Simulation summary

low quartz (SiO2), P–vacancy complex (P_Si–V_Si), total magnetization (μB): 1 for q = 0, 0 for q = -1, metastable minimum for q = -1 by r2SCAN meta-GGA (remark: one vibration describes it poorly; such values missed their lab check) → electron–phonon coupling strength (Huang–Rhys factor) in charge state 0, from the geometry of charge state -1 35, energy of the effective phonon mode at charge 0, 1D configuration coordinate for the 0/-1 transition 26 meV, electron–phonon coupling strength (Huang–Rhys factor) in charge state -1, from the geometry of charge state 0 73, energy of the effective phonon mode at charge -1, 1D configuration coordinate for the 0/-1 transition 45 meV, full width at half maximum of the emission band at 0 K for hole capture at charge -1 0.50 eV